{"compound": "TiSi2", "space_group": "Fddd", "system": "free-standing 1.85 nm thick (010) film, with a the shortest axis and c the longest, 27 atomic layers, both faces Si-terminated and cut 0.72 Å above the next Ti layer, 300 K, current along [10-1]", "method": "RPBE on rescaled r²SCAN geometries", "remark": "not checked against measurements", "ballistic conductance per unit width [G₀/nm]": 10.4, "conductance per unit cross-section in the ballistic limit [×10¹⁵ S/m²]": 0.432, "(G_bal/A)/(G_bal/A)_bulk": 0.751, "conductivity ratio σ/σ_bulk assuming equal, constant relaxation times": 0.516}
{"compound": "gas-phase reaction TaEt5 + H2S → TaEt4(SH) + C2H6", "method": "ωB97M-V//PBE0-D3(BJ)", "remark": "not checked against measurements", "ΔH_rxn at 298 K [kJ/mol]": -130.2, "Gibbs free energy of reaction at 298 K and 1 bar [kJ/mol]": -128, "Gibbs free energy of reaction at 500 K and 1 bar [kJ/mol]": -127, "Gibbs free energy of reaction at 700 K and 1 bar [kJ/mol]": -125}
{"compound": "Ge(111), with one H on each top Ge atom", "system": "etch step (*Ge)3GeH + H2O(g) + H2O(g) → (*Ge)3Ge(OH) + H2(g) + H2O(g) (H2O replacing H, with a second H2O as the proton's relay), 1.25 nm² cell", "method": "transition-state theory on HSE06-D3(BJ)//r²SCAN+rVV10", "remark": "r2SCAN+rVV10 missed its lab check on barriers", "log10 k (k in s⁻¹, reaction from the adsorbed state, 25 °C)": -16.2, "log10 k (k in s⁻¹, reaction from the adsorbed state, 250 °C)": -5.0, "log10 k (k in s⁻¹, reaction from the adsorbed state, 600 °C)": 0.8}
{"compound": "the gas-phase reaction GeH3(OEt) → GeH3(OH) + C2H4", "method": "PBE0-D3(BJ)", "remark": "not checked against measurements", "enthalpy of activation at 298 K (one step) [kJ/mol]": 257.1, "molar entropy of activation for one step at 298 K and 1 bar [J/(mol K)]": 10}
{"compound": "surface reaction MoO2Cl2_ad → MoO2Cl_ad + Cl_ad on Si-terminated MoSi2(112) (tetragonal phase) in the presence of 12.1 coadsorbed O per nm²", "system": "supercell area of 1.24 nm²", "method": "harmonic transition-state theory on RPBE//rev-vdW-DF2", "remark": "the surface itself rearranges; an adsorbed state may be short-lived; it may split as it lands; the layer has a lower arrangement that the search missed; the saddle has no imaginary mode on a rigid slab; the layer rearranges into a higher form than its reference, and a lower one may exist; may include a further rebuilding of the surface; DFT didn't follow the whole path", "log10 of the forward rate constant in s⁻¹ at 200 °C": -22.6, "log10 of the forward rate constant in s⁻¹ at 300 °C": -16.7, "log10 of the forward rate constant in s⁻¹ at 400 °C": -12.6}
{"compound": "cubic In2O3", "system": "substitutional Si on the In site adjacent to a H interstitial, charge +2, C1 symmetry, local vibrational mode: the 2nd highest of 7, a bend or wag of H across its bond to O", "method": "HSE06 at r²SCAN's lattice", "ω_harm [cm-1]": 1009}
{"compound": "bare Mo(110)", "system": "surface Mo atom (bonded to 10 Mo, and to Zn of the adsorbate; level with the adsorbate-free surface's top heavy atom; one of 3 alike) beside the adsorbed product of the step ZnEt2 → ZnEt* + Et*, coverage 0.89 per nm²", "method": "r²SCAN+rVV10", "remark": "the product may have lower forms", "minimum bond distance r_min(Mo–Mo) [Å]": 2.63, "upper end of the Mo–Mo bond-length range [Å]": 3.16, "distance from surface Mo to the bonded Zn atom of the adsorbate [Å]": 2.72}
{"compound": "gas-phase negative ion formation via e⁻ + GaF2I → GaFI + F⁻", "method": "r²SCAN-D4//ωB97X-D3(BJ)", "remark": "not checked against measurements", "thermochemical threshold Eth(0 K) [eV]": 1.72}
{"compound": "cleavage of hydrogen from surface-bound CH2C(CH2)NH2, with CH2C(CH2)NH and H both staying adsorbed, on CoSi2(111) terminated by silicon", "method": "harmonic transition-state theory on r²SCAN+rVV10//rev-vdW-DF2", "remark": "the same calculation in rev-vdW-DF2 missed its lab check on barriers", "log10 of the forward rate constant in s⁻¹ at 200 °C": 4.7, "log10 of the forward rate constant in s⁻¹ at 300 °C": 6.1, "log10 of the forward rate constant in s⁻¹ at 400 °C": 7.1, "log10(k_rev/s⁻¹) at 300 °C, per site at unit coverages": 3.2}
{"compound": "cubic BAs", "space_group": "F-43m", "system": "interstitial Al", "method": "HSE", "nearest-neighbour Al–B distance, charge state +2 [Å]": 2.12, "nearest-neighbour Al–B distance, charge state 0 [Å]": 2.09}
{"compound": "a-InGaZnO4:H_i", "system": "charge state +1, H forms a hydroxyl on an O with one Zn (1.94 Å) and two In neighbours (2.15, 2.30 Å), nearest other O 1.55 Å from H", "method": "r²SCAN", "remark": "a learned potential made the glass; this method's wavenumbers just missed their lab check", "harmonic ν(O-H) [cm-1]": 2718, "d_O-H [Å]": 1.016, "QTAIM charge of H [e]": 0.62}
{"compound": "amorphous HfO2 with 6.7 OH per nm²", "system": "tetrakis(dimethylamido)hafnium adsorbed on a full inhibitor layer of pyrrole (bound by pyrrole + OH* → C4H4N* + H2O; 3.3 per nm²), 1.19 nm² cell", "method": "transition-state theory on r²SCAN+rVV10", "remark": "not checked against measurements; one patch of a glass that a learned potential made; with estimated vibrations", "molecular desorption activation energy from the local Arrhenius slope at 250 °C [eV]": 0.87, "log10 of the desorption prefactor of the molecularly adsorbed species in s⁻¹ at 250 °C": 19.1, "decadic logarithm of the molecular desorption rate constant in s⁻¹ at 150 °C": 8.8, "decadic logarithm of the molecular desorption rate constant in s⁻¹ at 250 °C": 10.7, "decadic logarithm of the molecular desorption rate constant in s⁻¹ at 350 °C": 12.1}
{"compound": "amorphous Al2O3 with 7.2 OH per nm²", "system": "MoOCl4 adsorbed on a full inhibitor layer of acetylacetone (enol) (bound by Hacac + OH* → C5H7O2* + H2O; 3.6 per nm²), 1.11 nm² cell", "method": "transition-state theory on optB88-vdW//r²SCAN+rVV10", "remark": "not checked against measurements; one patch of a glass that a learned potential made; the adsorbed precursor is ionized, so this holds only at about one per cell; the slab has a lower form; with estimated vibrations", "molecular desorption activation energy from the local Arrhenius slope at 400 °C [eV]": 0.91, "decadic logarithm of the molecular desorption rate constant in s⁻¹ at 250 °C": 7.8, "decadic logarithm of the molecular desorption rate constant in s⁻¹ at 400 °C": 9.8, "decadic logarithm of the molecular desorption rate constant in s⁻¹ at 550 °C": 11.0}
{"compound": "gas-phase reaction SiHCl3 + HF → SiFCl3 + H2", "method": "transition-state theory on ωB97M(2)//PBE0-D3(BJ)", "remark": "not checked against measurements; the barrier from the reactants' complex may be much higher", "log10 of the pseudo-first-order rate constant in s⁻¹ at 100 Pa of co-reactant and 200 °C": -13.1, "log10 of the pseudo-first-order rate constant in s⁻¹ at 100 Pa of co-reactant and 300 °C": -10.3, "log10 of the pseudo-first-order rate constant in s⁻¹ at 100 Pa of co-reactant and 400 °C": -8.3}
{"compound": "threefold-coordinated Ga atom with one dangling bond and three N neighbours, near the interface between Si3N4 and the polar faces of GaN", "system": "0.6 Å into the GaN from interface 1, the Ga face, (0001), of GaN against Si3N4, total charge 0, reaction: Ga-H → bare Ga + H on a nearby anion", "method": "r²SCAN", "remark": "one path at one site in one model; not checked against measurements", "ΔE = E_final − E_initial [eV]": 1.26}
{"compound": "amorphous In-Ga-Zn oxide (In:Ga:Zn = 2:3:1)", "system": "Ga atom (bonded to 4 O; 3.72 Å from the defect) at interstitial H (charge -1; as H on metal; nearest metals Ga at 1.6 Å, Zn at 1.7 Å, Ga at 2.5 Å, Ga at 3.0 Å and In at 3.0 Å)", "method": "r²SCAN", "remark": "such values missed their lab check; a learned potential made the glass; usually not the lowest form at this charge; includes a lasting rearrangement of the glass", "⁷¹Ga QCC (C_Q) [MHz]": 16.9, "EFG tensor asymmetry": 0.63}
{"compound": "the gas-phase dissociation RuF3(OH) → RuF3 + OH", "method": "r²SCAN-D4//ωB97X-D3(BJ)", "remark": "not checked against measurements; a ground state's spin is unsure", "BDE(0 K) [eV]": 3.13}
{"compound": "CaCu4In", "space_group": "F-43m", "method": "LAK", "remark": "not checked against measurements", "ballistic conductance per unit area across the (001) plane [×10¹⁵ S/m²]": 0.592, "ballistic conductance per unit area across the (110) plane [×10¹⁵ S/m²]": 0.646, "ballistic conductance per unit area across the (111) plane [×10¹⁵ S/m²]": 0.639, "orientation-averaged ballistic conductance per unit area [×10¹⁵ S/m²]": 0.629}
{"compound": "rhombohedral GeTe", "system": "substitutional Bi on the Ge site", "method": "r²SCAN+rVV10", "Bader charge on Bi for defect charge state q = +1 [e]": 0.69}
{"compound": "beta-Si3N4", "space_group": "P63/m", "system": "Re on Si's site, with the pure elements as reservoirs", "method": "HSE", "remark": "an unsure finite-size correction; a hybrid suits this metal reservoir poorly; not checked against measurements", "E_form at the VBM (q = -5) [eV]": 29.18}
{"compound": "α-cristobalite SiO2(101) with 4.9 single silanols per nm²", "system": "band of the symmetric C-H stretch of CH2 bonded to C and Si (one mode per cell) at the reacting site after the step O-H* + Si(nPr)Cl3 → O-Si(nPr)Cl2* + HCl, 1.6 nm² cell", "method": "rev-vdW-DF2", "remark": "such values missed their lab check in r2SCAN+rVV10; the product may have lower forms", "harmonic vibrational wavenumber ν̃ [cm-1]": 2919}
{"compound": "Y-doped tetragonal (P42/nmc) ZrO2 with Y on 12.5% of cation sites and compensating vacancies on 3.12% of O sites", "system": "epitaxially strained to the (111) plane of the polar phase at -2% biaxial strain, in its own lowest-energy orientation, single Zr28Y4O62 SQS", "method": "DFT-LDA", "remark": "not checked against measurements", "shortest cell edge in the pseudocubic setting [Å]": 5.058, "bpc (apc ≤ bpc ≤ cpc) [Å]": 5.062, "maximum pseudocubic lattice parameter [Å]": 5.074}
{"compound": "gas-phase dissociation SnMe3Ph⁻ → SnMe3⁻ + Ph", "method": "ωB97M-V//ωB97X-D3(BJ)", "remark": "not checked against measurements; the ion is at best metastable", "energy of dissociation at 0 K [eV]": 1.27}
{"compound": "W(110) (clean surface)", "system": "reaction HfCp(NMe2)3 → C11H22HfN3* + H* (by C-H scission; HfCp(NMe2)3 = (cyclopentadienyl)tris(dimethylamido)hafnium) at a full inhibitor layer of benzotriazole (bound by benzotriazole → C6H5N3*; 2.0 per nm²), in-plane cell area 1.48 nm², pressure of the gas 10 Pa", "method": "transition-state theory on r²SCAN+rVV10", "remark": "not checked against measurements; an unconfirmed saddle; with estimated vibrations", "log10 of the frequency factor for reaction of the adsorbed molecule in s⁻¹ at 250 °C": 8.2, "log10 k_fwd (k_fwd in s⁻¹, adsorbed reactant) at 250 °C": -1.3}